Pd7BiAs2 in No. 139, (001)-oriented surface; RPA, on RPBE's structures; OH adsorption energy E_ads calculated within the random-phase approximation (RPA) 0.48 eV; oxygen adsorption energy in the random phase approximation 1.49 eV; RPA adsorption energy of O relative to that of OH 1.01 eV